Calculated properties

PBE0-D3(BJ)/SMD//B3LYP-D4 with 12 explicit outer waters gives the protolytic equilibrium [Si(C2O4)2(H2O)2] ⇌ [Si(C2O4)2(OH)(H2O)]⁻ + H⁺ in aqueous medium (ligand, in any protonation state: oxalate) (remark: the same calculation in ωB97M-V/SMD missed its lab check; the method's mean absolute error on like measurements is 2.2 log units) an acidity constant pK_a at 25 °C of 2.7.
r2SCAN ΔSCF on r2SCAN+rVV10 geometries predicts that a Cl atom (bonded to 2 Zr of the surface) of reacted SiMe3Cl (split into C3H9Si (on O) and Cl (on Zr)) on bare monoclinic-phase ZrO2 (-111) substrate (surface concentration Γ = 0.75 nm⁻²) (remark: its lab check passed, but had no case like this; other products may be lower) has a Cl 2p3/2 binding energy (referenced to the vacuum level of the adsorbate-free surface, calibrated to one measured line) of 203.14 eV.
HSE06 ΔSCF on r2SCAN+rVV10 geometries gives an Al atom (bonded to 3 Cl, and to O of the surface) of intact adsorbed AlCl3 on bare MgO(100) (coverage 0.71 per nm²) (remark: its lab check passed, but had no case like this; its calibration, in a metal, may not carry over) an Al 2p3/2 binding energy (referenced to the vacuum level of the adsorbate-free surface, calibrated to one measured line) of 79.22 eV.
r2SCAN meta-GGA gives a Ga atom (neighbours O at 1.79, 1.84 and 1.84 Å; nearest metal In at 3.01 Å; 2.13 Å from the defect) with the most spin in its sphere at an O vacancy (charge +1; the missing O was bonded to 2 In, 1 Ga and 1 Zn; nearest metals Ga at 2.1 Å, In at 2.2 Å, In at 2.5 Å, Zn at 2.5 Å and In at 3.5 Å) in amorphous In-Ga-Zn oxide (In:Ga:Zn = 5:1:3) (remark: not checked against measurements; a learned potential made the glass; the structure isn't a minimum in HSE06; it may ionize in a larger cell; this method's Ga and In couplings were 30 to 70% too small in two measured radicals; the isotropic part lacks core polarization; this form is never the stable one in HSE06) a Ga-69 isotropic HFCC of 578 MHz, a smallest-magnitude principal value of the ⁶⁹Ga hyperfine tensor of 545 MHz, a ⁶⁹Ga hyperfine tensor eigenvalue of second-largest magnitude of 547 MHz and a ⁶⁹Ga hyperfine coupling Azz (largest-magnitude principal value) of 642 MHz.
HSE06 on r2SCAN geometries predicts that a Ga atom (with a share of the trapped electrons; neighbours O at 1.84, 1.95 and 1.95 Å; nearest metal Ga at 2.41 Å; 2.42 Å from the defect) at interstitial H (charge -1; as a hydroxyl; nearest metals Ga at 2.3 Å, Ga at 2.4 Å, Ga at 2.4 Å, Ga at 2.9 Å and Ga at 3.0 Å) in a-GaZnO (Ga:Zn = 5:1) (remark: such values missed their lab check; a learned potential made the glass; metals trap two of the electrons, and in HSE06 such forms are almost never as stable as charge +1) has a ⁷¹Ga quadrupole coupling C_Q (eQV_zz/h) of -25.4 MHz and an electric field gradient asymmetry parameter of 0.85.
r2SCAN meta-GGA gives one hydrogen atom introduced into the amorphous Ru50Ta50 structure (one supercell, highest-energy transition state of the easiest percolating path, with Ta atoms at 1.79, 1.81 and 1.82 Å) (remark: a learned potential made the glass) an imaginary vibrational frequency of H in the fixed host (lowest of three modes) of 585 cm⁻¹, a middle of the three H normal-mode frequencies in a rigid host of 1767 cm^-1 and a H vibrational frequency (frozen host, highest of three modes) of 1948 cm^-1.
harmonic transition-state theory on rev-vdW-DF2 predicts that the reaction Co(Me-amd)* → Co* + Me-amd* on Si-terminated CoSi2(111) (Me-amd: N,N'-dimethylacetamidinate) (remark: this method missed its lab check on barriers; no saddle was found on the path) has a log10 k_fwd (s⁻¹) at 200 °C of 2.3, a log10 k_fwd (s⁻¹) at 300 °C of 4.2, a log10 k_fwd (s⁻¹) at 400 °C of 5.5 and a base-10 logarithm of the per-site reverse rate constant in s⁻¹ at 300 °C and unit coverages of 7.3.
transition-state theory on HSE06-D3(BJ)//r2SCAN+rVV10 (no better than guessing on published processes) gives the initial uptake of tricarbonyl(trimethylenemethane)ruthenium after the inhibitor acetic acid (100 Pa; a full layer wherever it stays) on (2×1)-reconstructed Si(100) with each dimer atom capped by a single H compared with amorphous SiO2 bearing 4.1 OH/nm² (10 Pa precursor partial pressure) (remark: r2SCAN+rVV10 missed its lab check on sticking probabilities; first steps on ideal surfaces, not a film's selectivity; one patch of a glass that a learned potential made; the reference surface relaxed to a lower form; the slab has a lower form; this approach missed its lab check on selectivity; uptake on H-terminated Si is rough; uptake on SiO2 may be too high) a log10 of the uptake rate on H-terminated Si normalized to that on SiO2 at 150 °C of 4.4 and a log10 of the uptake rate on H-terminated Si normalized to that on SiO2 at 250 °C of 4.0.
transition-state theory on optB88-vdW//r2SCAN+rVV10 gives the reaction Mo(CO)6 → Mo(CO)5* + CO at a full inhibitor layer of trimethoxy(phenyl)silane (bound by SiPh(OMe)3 + H* → SiC8H11O2* + CH4O; 2.1 per nm²) on amorphous SiO2 with 4.1 OH per nm² (1.45 nm² cell, gas at 10 Pa) (remark: not checked against measurements; from a constrained structure, not a true saddle; one patch of a glass that a learned potential made; the slab has a lower form; with estimated vibrations) a log k (base 10, k in s⁻¹) for the surface reaction from the adsorbed state at 250 °C of -6.5.
r2SCAN meta-GGA predicts that the a fault with a vector of about [0.43 -0.36 0.5], which began as the Al-rich antiphase boundary on (2 1 0) with displacement vector 1/2[1 -1 1] in CsCl-type IrAl (remark: not checked against measurements; it slid to another displacement vector as it relaxed) has an antiphase domain boundary energy at the elemental aluminum chemical potential of 0.681 J/m2.
HISS gives substitutional hafnium (Hf_{C}) in cubic diamond (carbon) (μ_tot(q = 0) = 0 μB, μ_tot(q = -1) = 1 μB) (remark: this method missed its lab check) an acceptor ionization energy (0/-) of 5.53 eV and a charge-state transition level (0/-) under the CBM of 0.49 eV.
r2SCAN-D4/SMD//B3LYP-D4 with 12 explicit outer waters gives [In(NH3)(H2O)5]³⁺(aq) + NH3(aq) ⇌ [In(NH3)2(H2O)4]³⁺(aq) + H2O (remark: the same calculation in ωB97M-V/SMD missed its lab check; the method's mean absolute error on like measurements is 1.9 log units) a log₁₀ K_bind (25 °C) of 2.0.
r2SCAN+rVV10//rev-vdW-DF2 gives RuCl4 adsorbed on the (100) facet of RuAl with Al as the terminating layer (remark: the same calculation in rev-vdW-DF2 missed its lab check on binding energies; may be bound too weakly, as this method favours another spin) a Gibbs free energy change on adsorption (harmonic) at 200 °C and 10 Pa of -5.61 eV, a Gibbs free energy change on adsorption (harmonic) at 300 °C and 10 Pa of -5.33 eV and a Gibbs free energy change on adsorption (harmonic) at 400 °C and 10 Pa of -5.05 eV.
DD-r2SCAN predicts that Pd on Hf's site in monoclinic HfO2 (space group P21/c) (in its lowest form at each charge) (remark: not checked against measurements) has a lowest principal value of the defect elastic dipole, q = -2, Fermi energy at the valence-band maximum (expansion positive) of 1.0 eV, a median eigenvalue of Pij for q = -2 and EF = Ev (positive = lattice expansion) of 8.7 eV and a largest principal value of the elastic dipole tensor in charge state -2 with the Fermi level at the VBM (positive for lattice expansion) of 14.0 eV.
r2SCAN ΔSCF on r2SCAN+rVV10 geometries predicts that an O atom (in CO; bonded to C) of the adsorbed product of the step Mo(CO)6 → Mo(CO)5* + CO* on clean (111) surface of platinum (surface concentration Γ = 0.94 nm⁻²) (remark: not checked against measurements; the program warned about the relaxation's electronic state; the product may have lower forms) has a shift in oxygen 1s binding energy, referred to the vacuum level by adding the adsorbate-free surface's work function, from that of oxygen bonded to carbon in molybdenum hexacarbonyl vapor of -3.69 eV, an initial-state part of the O 1s shift (relative to O bonded to C in gaseous hexacarbonylmolybdenum, after adding the adsorbate-free surface's work function) of -0.82 eV and a final-state (screening) part of the O 1s shift (relative to O bonded to C in gaseous hexacarbonylmolybdenum, after adding the adsorbate-free surface's work function) of -2.87 eV.
ωB97M-V//ωB97X-D3(BJ) gives the loss of Cl⁻ from GeClI on gas-phase electron attachment to leave neutral GeI (remark: not checked against measurements) a minimum energy thermochemically required for the reaction at 0 K of 0.35 eV.